| Formula | System | Functional | Remark | Solution energy (taking up monoclinic HfO2 and giving off monoclinic ZrO2) [eV per Hf] |
|---|---|---|---|---|
| free-standing ZrO$_{2}$ slab (parent phase: monoclinic P21/c, orientation: (001), cation layers: 6) | 2×1 cell, bare, doped with 1 Hf for Zr per 54 Å² cell, dopants in the second cation layer | one-shot HSE06 on r2SCAN+rVV10 orbitals and geometries | not checked against measurements | -0.003 |